In₁₂SbP₁₁F₇₂ [P3̄m1] was studied in r2SCAN, where its heat of formation equals -2.6 eV/atom.
Within r2SCAN, a (130) slab of CuGd₂NaS₄ [Cmcm] is found to have a surface energy σ of 0.5 J/m2.